Simulation summary

the Fe-Pd-Pt compound Fe2Pd5Pt [I4/mmm, tetragonal] was studied in rVV10 (remark: doubtful: it includes the strain energy of another functional's geometry), where its energy of mixing from FePt3 and FePd3 in the Pm-3m structure equals -7.788 meV/atom.